Computed values

rock-salt CaSe in No. 225 / PBEsol / theoretical width of the largest electronic gap close to E_F 1.876 eV / theoretical energy separation between the highest filled and lowest empty states 1.876 eV [measured: band gap 3.85 eV (NaCl type, single crystal, 2 K, indirect, X conduction band to Γ valence band)]
α-quartz BeF2 in No. 152, sulfur at the fluorine position, 1 out of 18 / HSE06@PBE / theoretical width of the largest electronic gap close to E_F 4.289 eV / theoretical energy separation between the highest filled and lowest empty states 2.613 eV / net μ_spin per cell 1 Bohr magnetons / largest single-site spin moment (m_max) 0.477 Bohr magnetons
Ga4Se3S, neutral Se-on-Ga antisite (site 4 of 4) in a sheet, 32-atom cell / HSE06@PBE / theoretical width of the largest electronic gap close to E_F 1.105 eV / theoretical energy separation between the highest filled and lowest empty states 0.609 eV / net μ_spin per cell 1 Bohr magnetons / largest single-site spin moment (m_max) 0.148 Bohr magnetons
3R-WS2, neutral sulfur interstitial, 36-atom host supercell / r2SCAN+rVV10 / theoretical width of the largest electronic gap close to E_F 0.908 eV / theoretical energy separation between the highest filled and lowest empty states 0.908 eV [measured: undoped WS2 (3R, R3m): optical gap 2.07 eV]